Calculated properties

Formula	Symmetry	Functional	Magnitude of the Np spin magnetic moment with spin-orbit coupling [μB]
Ce4NpS10	I4/m	r2SCAN meta-GGA	2.78
Ba3CeNp2O9	P-3m1	r2SCAN+U	2.43